First-principles data

With HSE, we obtain for zirconium-site ruthenium (Ru_Zr) in m-zirconia (charge +1, spin 3/2, about C1 symmetry, nucleus: O with 1 Ru at 1.91 Å and 2 Zr at 2.26 to 2.27 Å, 1.91 Å from the atom with the most spin) a l = 1 component of the spin population in the atom's PAW sphere of 0.166 electrons.